Computed values

Compound & Symmetry & Theory & Result \\
\hline
Bi3NF6 & Pbcm & r2SCAN & mean Bader basin volume (Bi) 18.5 Å³; mean Bader basin volume (N) 13.2 Å³; mean Bader basin volume (F) 14.2 Å³ \\
SrPtBi & I4₁md, no. 109 & r2SCAN+rVV10 & mean Bader basin volume (Sr) 19.9 Å³; mean Bader basin volume (Pt) 31.9 Å³; mean Bader basin volume (Bi) 32.6 Å³ \\
BiNb4Se8 & Imm2 & r2SCAN & mean Bader basin volume (Bi) 27.3 Å³; mean Bader basin volume (Nb) 14.8 Å³; mean Bader basin volume (Se) 28.2 Å³ \\
ZrWSi & Pnma, no. 62 & r2SCAN & mean Bader basin volume (Zr) 13.9 Å³; mean Bader basin volume (W) 18.8 Å³; mean Bader basin volume (Si) 17.8 Å³ \\